Computed values

compound & space group & theory & bulk elastic modulus [GPa] \\
\hline
Ca6Cu3N5 & P42mc & r²SCAN & 80 \\